crystal; case; functional; ZPVE [eV]; lowest vibrational frequency in the harmonic approximation [cm⁻¹]; highest normal-mode frequency (harmonic) [cm⁻¹]
gaseous CoCl2(OH)⁺; quartet, rearranged, cation of: dichloro(hydroxo)cobalt; ωB97X-D3(BJ); 0.441; 44; 3751
gaseous MoMe(CO); name: carbonyl(methyl)molybdenum; ωB97X-D3(BJ); 1.110; 44; 3077